DFT results

MACE-MPA-0 (machine-learned potential) gives D022 VPd₃ in I4/mmm, No. 139 (under biaxial strain of +1% in the (001) plane) (remark: without LO-TO splitting) a top zone-centre optical mode of 189 1/cm.

r2SCAN meta-GGA predicts that CdZn₃SeTe₃ in Amm2, No. 38 (under biaxial strain of +0.5% in the (010) plane) (remark: without LO-TO splitting) has a top zone-centre optical mode of 191 1/cm.